interstitial Si near the interface of HfO2/SiO2 on Si(001), 2.2 Å into the amorphous SiO2 from interface 2, the first interface of SiO2 with HfO2, bonded to 4 O at charge +2, bonded to 2 O at charge 0 / HSE06 (remark: one site in one model; includes a wider rearrangement of the stack; the defect moves or rebonds away from this site; not converged with the cell's size; its depth differs with its charge; this method missed its lab check) / effective correlation energy U_eff at charge state +1: -1.14 eV
an O vacancy near the interface of amorphous La2O3 on amorphous HfO2, 2.2 Å into the amorphous HfO2 from interface 2, at a site bonded to 4 Hf / HISS (remark: one site in one model; the same calculation in HSE06 missed its lab check) / effective correlation energy U_eff at charge state 0: 0.85 eV / effective correlation energy U_eff at charge state -1: 0.02 eV
O vacancy near the interface of an amorphous HfO$_{2}$ layer on a MoS$_{2}$ monolayer, 6.1 Å from interface 2 in a-HfO$_{2}$, coordinated by 3 Hf / HISS (remark: one site in one model; not converged with the cell's size; a lower structure may be missing; the same calculation in HSE06 missed its lab check) / effective correlation energy U_eff at charge state +1: -0.49 eV
interstitial H near the interface of GeO2 on Ge(111), 2.2 Å into the amorphous GeO2 from interface 1, bonded to 1 O at charge +1, bonded to 1 O at charge -1 / HISS (remark: one site in one model; includes a wider rearrangement of the stack; the H stays a proton, with its electrons on the stack's own atoms; the same calculation in HSE06 missed its lab check) / effective correlation energy U_eff at charge state 0: -0.22 eV
interstitial O near the interface of SiO2 on Si0.75Ge0.25(001) strained to Si, 1.9 Å into the amorphous SiO2 from interface 1, bonded to 1 Ge + 2 Si at charge +1, bonded to 2 Si at charge -2 / HSE06 (remark: one site in one model; not converged with the cell's size; this method missed its lab check) / effective correlation energy U_eff at charge state -1: -0.92 eV
interstitial O in a non-crystalline In-Ga-Zn mixed oxide (In:Ga:Zn = 2:1:1 by moles of metal), site whose q = 0 relaxed structure is a peroxide, cation distances 2.01 Å (Ga) and 2.18 Å (In) for one O, 2.20, 2.21 and 2.60 Å (all In) for the other / HSE06 (relaxed in HSE06) (remark: a learned potential made the glass; not checked against measurements, and a related check on crystals missed; one site in one model; includes a lasting rearrangement of the glass) / effective electron–electron correlation energy U: -0.89 eV
N_O defect near the interface of SiO$_{2}$ with the polar faces of Al$_{0.25}$Ga$_{0.75}$N, 2.1 Å on the SiO$_{2}$ side of interface 2 (N-face Al$_{0.25}$Ga$_{0.75}$N(000-1)/a-SiO$_{2}$), 1 Ga + 1 Si coordinated site / HISS (remark: one site in one model; the same calculation in HSE06 missed its lab check) / effective correlation energy U_eff at charge state +1: 0.64 eV / effective correlation energy U_eff at charge state 0: 0.70 eV
an In vacancy near the interface of Al2O3 on cation-terminated In0.5Ga0.5As(001), 3.3 Å into the In0.5Ga0.5As from interface 2, the lower cation-terminated (001) face of In0.5Ga0.5As against Al2O3, at a site bonded to 4 As / r2SCAN (remark: one site in one model; the defect moves or rebonds away from this site; not converged with the cell's size; the same calculation in HSE06 missed its lab check) / effective correlation energy U_eff at charge state +2: -1.09 eV
O_i near the a-Al$_{2}$O$_{3}$/a-InGaZn$_{4}$O$_{7}$ interface, host a-Al$_{2}$O$_{3}$, depth from interface 1: 0.1 Å, bonded neighbors: 2 O at q = +2, 2 Al and 3 Zn at q = -2 / HISS (remark: one site in one model; the defect moves or rebonds away from this site; not converged with the cell's size; its depth differs with its charge; the same calculation in HSE06 missed its lab check) / effective correlation energy U_eff at charge state 0: 1.15 eV
interstitial O near the Si$_{2}$N$_{2}$O/Si(001) interface, 0.3 Å into Si, measured from interface 2, 2 Si bonds (q = 0), 2 Si bonds (q = -2) / TASK (remark: one site in one model; its rebonding leaves an atom further out short of a bond; the defect moves or rebonds away from this site; the same calculation in HSE06 missed its lab check) / effective correlation energy U_eff at charge state -1: -2.09 eV
O_i near the a-Al$_{2}$O$_{3}$/a-In$_{3}$GaZn$_{2}$O$_{8}$ interface, a-In$_{3}$GaZn$_{2}$O$_{8}$, 6.2 Å from interface 2, neighbours 1 In + 2 O at q = +2, 2 In + 1 Zn at q = -2 / TASK (remark: one site in one model; the defect moves or rebonds away from this site; not converged with the cell's size; its depth differs with its charge; the same calculation in HSE06 missed its lab check) / effective correlation energy U_eff at charge state -1: -0.21 eV
Al_Ga near the a-Al$_{2}$O$_{3}$/a-InGaZnO$_{4}$ interface, 0.3 Å from interface 2 in a-InGaZnO$_{4}$, coordinated by 5 O / TASK (remark: one site in one model; involves a charge at which the stack's own anions bond to each other; not converged with the cell's size; the same calculation in HSE06 missed its lab check) / effective correlation energy U_eff at charge state +1: 0.23 eV
interstitial O in a non-crystalline In-Ga-Zn mixed oxide (In:Ga:Zn = 3:2:1 by moles of metal), at a site where it rests at charge 0 as a peroxide ion, with O bonded to Ga at 1.89 Å, Ga at 2.06 Å, and O bonded to Ga at 2.08 Å, In at 2.15 Å, In at 2.34 Å / DD-PBE0 (remark: a learned potential made the glass; not checked against measurements, and a related check on crystals missed; a single hole may be bound too weakly; one site in one model) / effective electron–electron correlation energy U: -0.85 eV
C-site vacancy in the interface region of SiO$_{2}$ on a 4H-SiC(11-20) substrate, interface 1, 0.7 Å deep in SiC (4H polytype), site with Si coordination number 4 / r2SCAN (remark: one site in one model; the defect moves or rebonds away from this site; includes a wider rearrangement of the stack; the same calculation in HSE06 missed its lab check) / effective correlation energy U_eff at charge state 0: 1.52 eV / effective correlation energy U_eff at charge state -1: 0.19 eV
Ge vacancy near the interface of pseudomorphic Si on Si0.75Ge0.25(001), 2.1 Å inside the Si$_{0.75}$Ge$_{0.25}$ layer from interface no. 1, 4-fold Si coordination / HSE06 (remark: one site in one model; a nearby site is lower; a lower state of another sort isn't counted; this method missed its lab check) / effective correlation energy U_eff at charge state +1: 0.19 eV / effective correlation energy U_eff at charge state 0: 0.44 eV / effective correlation energy U_eff at charge state -1: 0.16 eV
near-interface P vacancy in a pseudomorphic In$_{0.5}$Ga$_{0.5}$As/InP(001) heterostructure, 5.2 Å inside the InP layer from interface no. 1, 4-fold In coordination / HSE06 (remark: one site in one model; this method missed its lab check) / effective correlation energy U_eff at charge state +2: -0.39 eV / effective correlation energy U_eff at charge state +1: 1.12 eV / effective correlation energy U_eff at charge state 0: -0.19 eV
interstitial O near the interface of monoclinic ZrO2(001) on amorphous SiO2, 2.4 Å into the monoclinic ZrO2 from interface 1, bonded to 1 O at charge +2, bonded to 1 Si + 1 Zr at charge -2 / TASK (remark: one site in one model; includes a wider rearrangement of the stack; the defect moves or rebonds away from this site; not converged with the cell's size; its depth differs with its charge; the same calculation in HSE06 missed its lab check) / effective correlation energy U_eff at charge state +1: -3.79 eV
a W vacancy near the interface of amorphous Al2O3 on monolayer WSe2, 3.2 Å into the monolayer WSe2 from interface 2, at a site bonded to 6 Se / HISS (remark: one site in one model; the carrier is trapped on other atoms nearby; the same calculation in HSE06 missed its lab check) / effective correlation energy U_eff at charge state 0: 0.57 eV / effective correlation energy U_eff at charge state -1: 0.52 eV
Ga vacancy near the interface of SiO$_{2}$ on the polar faces of GaN, d = 3.3 Å from interface 1 into GaN, (0001) Ga-face of GaN abutting SiO$_{2}$, NN: 4 N / TASK (remark: one site in one model; the defect moves or rebonds away from this site; not converged with the cell's size; the same calculation in HSE06 missed its lab check) / effective correlation energy U_eff at charge state +3: 1.57 eV
interstitial H near the Al$_{2}$O$_{3}$/Si(001) interface, d = 3.7 Å into Si from interface 1, upper Al$_{2}$O$_{3}$/Si(001) face, 2-fold Si coordination for q = +1, 1-fold for q = -1 / r2SCAN (remark: one site in one model; its depth differs with its charge; the same calculation in HSE06 missed its lab check) / effective correlation energy U_eff at charge state 0: 0.22 eV
interstitial O atom near the interface of Al$_{2}$SiO$_{5}$ with GaN(0001), 1.3 Å into a-Al$_{2}$SiO$_{5}$, interface 2 = N-face (000-1) GaN in contact with Al$_{2}$SiO$_{5}$, 2 Al + 1 Si bonding in the +2 charge state, 3 Al bonding in the -2 charge state / HSE06 (remark: one site in one model; the defect moves or rebonds away from this site; its depth differs with its charge; this method missed its lab check) / effective correlation energy U_eff at charge state 0: 2.58 eV
interstitial C near the interface of amorphous HfO2 on amorphous InGaZn4O7, 1.1 Å into the amorphous InGaZn4O7 from interface 2, bonded to 3 O at charge +4, bonded to 1 In + 2 O at charge 0 / TASK (remark: one site in one model; not converged with the cell's size; an unsure charge correction; its depth differs with its charge; the same calculation in HSE06 missed its lab check) / effective correlation energy U_eff at charge state +3: -2.70 eV
O_i near the a-HfO$_{2}$/a-In$_{2}$O$_{3}$ interface, 1.1 Å into the amorphous In2O3 from interface 2, bonded to 2 In + 1 O at charge +2, bonded to 1 Hf + 3 In at charge -2 / r2SCAN (remark: one site in one model; includes a wider rearrangement of the stack; the defect moves or rebonds away from this site; not converged with the cell's size; the same calculation in HSE06 missed its lab check) / effective correlation energy U_eff at charge state -1: -0.70 eV
interstitial H near the SiO$_{2}$/Si$_{0.5}$Ge$_{0.5}$(001) interface, with the Si$_{0.5}$Ge$_{0.5}$ strained to Si, 1.1 Å from interface 2 in a-SiO$_{2}$, bonded to 1 O for q = +1 and to 1 Si for q = -1 / TASK (remark: one site in one model; its rebonding leaves an atom further out short of a bond; the same calculation in HSE06 missed its lab check) / effective correlation energy U_eff at charge state 0: 0.59 eV
near-interface H interstitial at coherently strained Al$_{0.25}$Ga$_{0.75}$As on GaAs(001), 7.0 Å inside GaAs from interface 2, neighbours 1 As + 1 Ga (charge +1) and 1 Ga (charge -1) / TASK (remark: one site in one model; its depth differs with its charge; the same calculation in HSE06 missed its lab check) / effective correlation energy U_eff at charge state 0: -0.87 eV
interstitial O in a non-crystalline In-Ga-Zn mixed oxide (In:Ga:Zn = 5:1:6 by moles of metal), at a site where it rests at charge 0 as a peroxide ion, with O bonded to Ga at 1.88 Å, In at 2.37 Å, and O bonded to Zn at 2.01 Å, Zn at 2.12 Å, In at 2.36 Å / HSE06 (remark: a learned potential made the glass; not checked against measurements, and a related check on crystals missed; a single hole may be bound too weakly; one site in one model; includes a lasting rearrangement of the glass) / effective electron–electron correlation energy U: 0.13 eV
Zn in place of Si near the interface of amorphous SiO$_{2}$ atop amorphous InGaZnO$_{4}$ in model 2, 5.7 Å from interface 2 in a-SiO$_{2}$, coordinated by 4 O / HSE06 (remark: one site in one model; involves a charge at which the stack's own anions bond to each other; not converged with the cell's size; this method missed its lab check) / effective correlation energy U_eff at charge state -1: 0.03 eV
interstitial H near the interface of amorphous SiO2 on β-Ga2O3(-201), 5.2 Å into the β-Ga2O3 from interface 2, bonded to 1 O at charge +1, bonded to 2 Ga at charge -1 / HISS (remark: one site in one model; the H stays a proton, with its electrons on the stack's own atoms; its depth differs with its charge; the same calculation in HSE06 missed its lab check) / effective correlation energy U_eff at charge state 0: -1.86 eV
O_i near the a-ZrO$_{2}$/a-Al$_{2}$O$_{3}$ interface, 4.4 Å from interface 2 on the a-ZrO$_{2}$ side, q = +2: 2 O + 1 Zr neighbours, q = -2: 3 Zr neighbours / r2SCAN (remark: one site in one model; includes a wider rearrangement of the stack; the defect moves or rebonds away from this site; its depth differs with its charge; the same calculation in HSE06 missed its lab check) / effective correlation energy U_eff at charge state -1: -0.13 eV
O_i near the a-HfO$_{2}$/a-InGa$_{3}$Zn$_{2}$O$_{8}$ interface, 0.3 Å inward from interface 1 in amorphous InGa$_{3}$Zn$_{2}$O$_{8}$, bonded to 1 O + 2 Zn at q = +1 and to 2 Hf + 2 Zn at q = -2 / r2SCAN (remark: one site in one model; includes a wider rearrangement of the stack; the same calculation in HSE06 missed its lab check) / effective correlation energy U_eff at charge state -1: -0.68 eV
an O vacancy near the interface of amorphous HfO2 on amorphous Al2O3, 4.1 Å into the amorphous HfO2 from interface 1, at a site bonded to 3 Hf / HISS (remark: one site in one model; the same calculation in HSE06 missed its lab check) / effective correlation energy U_eff at charge state 0: 1.52 eV / effective correlation energy U_eff at charge state -1: 0.17 eV
interstitial H near the Si$_{3}$N$_{4}$/Si(111) interface, distance to interface 2 = 1.3 Å, in a-Si$_{3}$N$_{4}$, CN(N) = 1 at q = +1, CN(N) = 1 at q = -1 / r2SCAN (remark: one site in one model; its rebonding leaves an atom further out short of a bond; the H stays a proton, with its electrons on the stack's own atoms; not converged with the cell's size; the same calculation in HSE06 missed its lab check) / effective correlation energy U_eff at charge state 0: 0.13 eV